Computed values

Crystal & Symmetry & System & Method & Result \\
\hline
triclinic AuSbF6 & P-1 & - & r²SCAN & mass density 5.48 g/cc; decomposition energy (negative if stable) 50 meV atom⁻¹; E_coh per atom 3.37 eV atom⁻¹ \\
BaSr2Y6O12 & P-6 & - & r²SCAN & mass density 5.47 g/cc; decomposition energy (negative if stable) 16 meV atom⁻¹; E_coh per atom 6.66 eV atom⁻¹ \\
Fe2Pt & I4/mmm & (102) surface & r²SCAN & surface energy σ 1.94 J/m2 \\
Cr2B & Fddd & - & PBEsol & heat of formation -0.42 eV atom⁻¹ \\